Relaxed structures from a DFT study of these cases:
- perovskite CaTiO3 with 2 Sn for Ti in 8 formula units; one quasi-random cell, stress-free
- perovskite CaSnO3; stress-free

They can include metastable forms, forms that only their symmetry keeps from distorting, and reference structures, such as a clean host or a free molecule. Many lattices were held, and may come from another functional. Learned potentials proposed many of the starting structures, and made any amorphous part.

A crystal, started in the perovskite structure (Ca4SnTi3O12), relaxed in PBEsol with the lattice free:
{"group": "P2_1", "cell": {"a": 7.681, "b": 7.673, "c": 7.706, "beta": 91.33}, "sites": [["Ca", "2a", 0.2109, 0.5028, 0.2584], ["Ca", "2a", 0.2265, 0.501, 0.7828], ["Ca", "2a", 0.2619, 0.9978, 0.7269], ["Ca", "2a", 0.2739, 0.9975, 0.222], ["O", "2a", 0.0265, 0.001, 0.042], ["O", "2a", 0.0412, 0.787, 0.7527], ["O", "2a", 0.042, 0.2114, 0.7507], ["O", "2a", 0.059, 0.4957, 0.5251], ["O", "2a", 0.2409, 0.1918, 0.4552], ["O", "2a", 0.2412, 0.8005, 0.4558], ["O", "2a", 0.2491, 0.2904, 0.0422], ["O", "2a", 0.2499, 0.715, 0.0435], ["O", "2a", 0.4502, 0.0039, 0.966], ["O", "2a", 0.4535, 0.6992, 0.7576], ["O", "2a", 0.4547, 0.3049, 0.7564], ["O", "2a", 0.4627, 0.4994, 0.4222], ["Sn", "2a", 0.499, 0.2492, 0.4995], ["Ti", "2a", 0.0014, 0.252, 0.0057], ["Ti", "2a", 0.0035, 0.258, 0.5069], ["Ti", "2a", 0.4998, 0.2425, 0.9977]]}
